Calculated properties

CdZn2Ga2O6 (space group R3m) by hybrid DFT (HSE06) => calculated band gap 1.92 eV
trigonal CuVS2 (copper vanadium sulfide) (space group P-3m1) by DFT (LDA) (remark: not the ground state) => calculated band gap 0.00 eV
orthorhombic WNbIrPt intermetallic (space group Pmm2), using the WMoIrPt cell parameters by DFT (r2SCAN) => calculated band gap 0.00 eV
rock-salt TaC (space group Fm-3m), uniaxial strain ∥ [111]: -2% by DFT-PBEsol => calculated band gap 0.00 eV